At the DFT (r2SCAN) level, Cd2HgSSe2 [P3m1] shows a ΔH_f of -0.60 eV atom⁻¹.
According to DFT (r2SCAN), a Ga substitutional on Al (Ga_Al) in Sc6Al2CO [Fm-3m, cubic] (site fraction 1/8) has a unit-cell parameter a of 8.860 Å, a mean dopant–neighbour distance over the 12 closest atoms of 3.127 Å and a volumetric strain based on volume per atom of -0.285 %.
According to HSE12s, Ge5Si9C2 [Pmm2, orthorhombic] has an electronic DOS in a window of about ±0.4 eV centered on the Fermi energy of 0.014 states/eV per atom.
At the DFT (PBEsol) level, an Ir substitutional on Y (Ir_Y) in B1 YN (site fraction 1/16) shows an energy of substitution of 5.48 eV.
According to DFT (r2SCAN), Sc2Zr3Ni2(110) [C2/m, monoclinic] (t_film = 9.3 Å) has a surface energy γ of 1.73 J/m^2.
According to AM05, Pd3Au3Ag [P63/m] (remark: doubtful: it includes the strain energy of another functional's geometry) has a ΔH_f of -0.04 eV atom⁻¹.
According to LAK, CoPTe(010) [Pca21, orthorhombic] (t_film = 5.8 Å) has a calculated direct gap E_g,dir of 0.961 eV.
According to DFT (PBEsol), a neutral O vacancy defect (v_O) (next to 1 Cr, 1 Mn and 1 Te) in MnCr2TeO8 [Cmmm, orthorhombic] (24-atom host supercell) (remark: not the ground state) has an electronic DOS in a window of about ±0.4 eV centered on the Fermi energy of 0.343 states/eV per atom, a spin polarisation in the vicinity of the Fermi level of 71.64 %, a total magnetization of the cell of 16.02 μ_B and a largest on-site spin moment of 3.038 μ_B.
According to PBEsol+DMFT, a neutral Cr-on-Li antisite in LiCrS2 [C2/m] (32-atom cell) has a maximum dynamically screened moment of a d shell in the paramagnetic state of 4.383 μ_B and a max. d-shell μ_inst of 4.458 μ_B.
According to r2SCAN+SOC, Au2Al(001) [Pnma, orthorhombic] (t_film = 4.4 Å) has a calculated VBM–CBM gap of 0.00 eV. In the lab, bulk Au2Al (phase not stated) shows a band gap of 0 eV (metallic, no gap).
According to DFT (PBEsol), scheelite-type EuMoO4(001) (t_film = 5.8 Å) has a VBM depth below vacuum of 3.68 eV.
At the hybrid DFT (HSE06) level, a neutral Sn interstitial in Mg3Ga2SnO8 [Cm] (28-atom cell, from the pure elements) shows a formation energy of 7.76 eV.
According to DFT (r2SCAN), a Nb substitutional on Bi (Nb_Bi) in tetragonal scheelite BiVO4 (site fraction 1/4) has a unit-cell parameter a of 5.030 Å, a c-axis lattice parameter of 11.37 Å, a mean dopant–neighbour distance over the 8 closest atoms of 2.173 Å and a volumetric strain based on volume per atom of -5.684 %.
According to PBEsol+DMFT, Rh3NiGa2(110) [P4/mmm, tetragonal] (t_film = 4.2 Å) has a calculated VBM–CBM gap of 0.00 eV.
According to DFT (r2SCAN), a neutral O vacancy defect (v_O) (4-fold site) in Sr2BiNbO6 [R3, rhombohedral] (30-atom simulation cell, with respect to the elemental phases) has a formation energy of 4.72 eV.
According to BEEF-vdW, La substituting for Y in YRu2CP [C2/c] (1 in 6) (remark: doubtful: it includes the strain energy of another functional's geometry) has an energy of substitution of 0.29 eV.
At the DFT (r2SCAN) level, Y2Fe2CSn2 [C2/m, monoclinic] shows a lowest zone-centre optic mode frequency (negative when imaginary) of 85.76 cm⁻¹.
According to vdW-DF-cx, Ba3Sr3Ca(0001) [P63/m, hexagonal] (t_film = 3.4 Å) has an electronic DOS in a window of about ±0.2 eV centered on the Fermi energy of 0.807 states/eV per atom.
According to DFT (PBEsol), a Ga substitutional on Si (Ga_Si) (3-fold site) in CeCoSi2 [Cmcm, orthorhombic] (site fraction 1/16) has an energy of substitution of 0.64 eV.
At the N12 level, the (110) surface of Mg4Pt5Cu [P4/mmm] (8.3 Å film) (remark: doubtful: it includes the strain energy of another functional's geometry) shows a surface energy γ of 1.64 J/m^2.
According to hybrid DFT (HSE06), Ti3In(100) [Pmmn, orthorhombic] (t_film = 11.8 Å) (remark: doubtful: it includes the strain energy of another functional's geometry) has a surface energy γ of 1.85 J/m^2.
At the DFT (PBEsol) level, Sb substituting for Sn (site 2 of 2) in HfNbSn2S8 [P3m1] (1 in 6) shows an electronic DOS in a window of about ±0.4 eV centered on the Fermi energy of 0.261 states/eV per atom.
According to DFT (r2SCAN), a Si substitutional on Ga (Si_Ga) in GaAl3Sb4 [Pm, monoclinic] (site fraction 1/4) has an energy of substitution of 1.64 eV.
At the MS1 level, a W substitutional on Re (W_Re) in K4Re2OCl10 [Fmmm, orthorhombic] (site fraction 1/4) (remark: not the ground state) shows a calculated max. energy gap near E_F of 0.216 eV and a calculated energy gap between occupied and unoccupied states of 0.000 eV.
At the PBEsol+DMFT level, Co substituting for Fe in ScFeGe [P4/nmm] (1 in 8) shows a maximum dynamically screened moment of a d shell in the paramagnetic state of 1.211 μ_B and a max. d-shell μ_inst of 2.051 μ_B.
At the DFT (PBEsol) level, Ti2FeIr [Fm-3m, cubic] shows an electronic DOS in a window of about ±0.2 eV centered on the Fermi energy of 0.659 states/eV per atom, a mean Fermi speed of 3.671 10⁵ m/s, a spin polarisation in the vicinity of the Fermi level of 55.77 % and a largest on-site spin moment of 1.141 μ_B.
According to HISS, the (11-20) surface of Cd4HgSTe4 [R3m] (4.5 Å film) (remark: doubtful: it includes the strain energy of another functional's geometry) has a surface energy γ of 0.19 J/m^2.
According to DFT (r2SCAN), Hf2WSi2(100) [P4/mbm, tetragonal] (t_film = 16.5 Å) has a surface energy γ of 2.74 J/m^2.
According to DFT (r2SCAN), W6Ni7(10-11) [R-3m, rhombohedral] (t_film = 12.1 Å) has a surface energy γ of 3.26 J/m^2.
According to hybrid DFT (HSE06), the (10-10) surface of MnNi5 [P-62m] (11.1 Å film) has a calculated VBM–CBM gap of 0.00 eV.
At the TM level, a sheet of InSbSe3 [Cmc21] (1 layer) shows a direction-averaged hole mass m_h (harmonic mean) of 0.331 mₑ.
At the vdW-DF2 level, La4Zr3TiSi4 [I-42m, tetragonal] shows an electronic DOS in a window of about ±0.4 eV centered on the Fermi energy of 1.231 states/eV per atom.